{"formula": "Co2 Ni1 Pd1 Pt2", "sg": "P4mm, #99", "xc": "MACE-MPA-0 (machine-learned potential)", "cell volume per atom [Å³/atom]": 13}
{"formula": "Cl6 N1 O2 Sb1", "sg": "Cmmm, #65", "xc": "r²SCAN+D3(BJ)", "avg. NN distance rNN [angstrom]": 2.006, "cell parameter a [angstrom]": 7.837, "unit cell dimension b [angstrom]": 8.942, "cell parameter along the c axis [angstrom]": 6.750, "mean radius of the first coordination shell around the chlorine site [angstrom]": 2.382}
{"formula": "famatinite-type In0.75Ga0.25As", "sg": "I-42m, #121", "xc": "PET-OMat-S+D3(BJ) (machine-learned potential)", "cell volume per atom [Å³/atom]": 27}
{"formula": "Nb4 Ti1", "sg": "I4/m, #87", "case": "at 6 gigapascals", "xc": "LDA", "theoretical E_gap [eV]": 0.0}